DFT results

1. Σ77 (645)[11-2] symmetric tilt grain boundary in bcc Mo: r²SCAN nearest-neighbor Mo-Mo distance (shortest) 2.40 Å